First-principles data

| compound | system | functional | remark | absolute IR intensity A per cell (E-field perpendicular to the surface) [km/mol] |
|---|---|---|---|---|
| β-Si3N4(0001) with 6.0 OH/nm² and 6.0 NH/nm² | band of the bend of NH bonded to two Si (mixed with the antisymmetric Si-N stretch of NH bonded to two Si; one mode per cell) at the reacting site after the step O-H* + Hf(NMe2)4 → O-Hf(NMe2)3* + HNMe2, 1.5 nm² per periodic cell | DFT (PBEsol) | not checked against measurements; the product may have lower forms | 3.1 |